Computed values

When a Sb(Se) center (next to 3 W) in WMoS2Se2 (#156) (12.5% Sb doping) is calculated with DD-r2SCANH (remark: doubtful), the net μ_spin per cell is 0.500 μ_B and the highest spin moment of any atom is 0.104 μ_B.